Au$_{5}$Mn [P$\bar{6}$2m] by PET-OMat-S (machine-learned potential) => lowest q = 0 optical phonon frequency ν$_{opt}$ (minus sign if imaginary) 48.51 cm-1